DFT results

With r²SCAN+rVV10, we obtain for CaCl₂ (#136) an average atomic basin volume of calcium from Bader analysis of 13.2 Å³ and an average atomic basin volume of chlorine from Bader analysis of 35.4 Å³.